- HfSeTe [Cm], sheet, 2 layers: HSE06+D3(BJ) calculated direct band gap 0.407 eV
- Ta8Ni3Pt [P422]: PET-OMat-S (machine-learned potential) shear modulus (VRH average) 80.72 GPa, Hill Young's modulus EH 215.0 GPa, highest Γ-point phonon frequency of the simulation cell 335.0 cm-1, excess enthalpy over a mechanical mixture of I4/mcm Ta2Ni and I4/mcm Ta2Pt -1.941 meV/atom, Poisson's ratio (Voigt–Reuss–Hill average) 0.332, speed of sound (longitudinal, polycrystalline) 4.539 km s⁻¹
- cubic CaPtSi [P2_13], Ga substituting for Si, substitution level 1/16: hybrid DFT (HSE06) electronic DOS in a window of about ±0.4 eV centered on the Fermi energy 0.222 states/eV per atom
- orthorhombic CrPdAs [Pnma], (001) face, t_film = 3.8 Å: DFT (r2SCAN) work function φ 4.4 eV
- TiTaCo3Cu [R3m], Nb substituting for Ti, 1 in 4: hybrid DFT (HSE06) electronic DOS in a window of about ±0.4 eV centered on the Fermi energy 0.608 states/eV per atom
- A15 Ti3Ir, Nb substituting for Ti, substitution level 1/24: hybrid DFT (HSE06) (remark: doubtful: the cells may differ in a second way, such as a distortion that only some of them made, so their differences needn't come from the stated change) ΔE_sub -0.3 eV
- orthorhombic Sr5Au2Ga [Fmmm]: DFT (PBEsol) (remark: doubtful: it relaxed to a cell whose proportions differ from the given one's by over 8%) electronic DOS in a window of about ±0.4 eV centered on the Fermi energy 0.798 states/eV per atom
- half-Heusler TiIrAs [F-43m], (110) face, t_film = 4.2 Å: HISS+SOC (remark: doubtful: it includes the strain energy of another functional's geometry) E_surf 2.0 J/m^2
- monoclinic Ag4SiSe4 [Cm], (010) face, t_film = 4.4 Å: HISS (remark: doubtful: it includes the strain energy of another functional's geometry) E_surf 0.4 J/m^2
- Ga2Al3P3Sb2 [Imm2], (100) surface, 8.1 Å film: HSEsol calculated energy band gap 1.7 eV
- cubic Ba4Cu3O6Se [Im-3m], neutral O self-interstitial, 28-atom host supercell: vdW-DF3-opt2 electronic DOS in a window of about ±0.4 eV centered on the Fermi energy 0.159 states/eV per atom
- HfZrGa2 [I41md], (110) surface, 5.4 Å film: TM (remark: doubtful: it includes the strain energy of another functional's geometry) E_surf 1.9 J/m^2